First-principles data

DFT (r2SCAN) gives NbRuB (P6̄2m, #189) a D_calc of 9.27 g cm⁻³, a cohesion energy of 6.89 eV/atom and a DOS(EF) of 0.552 per eV per atom.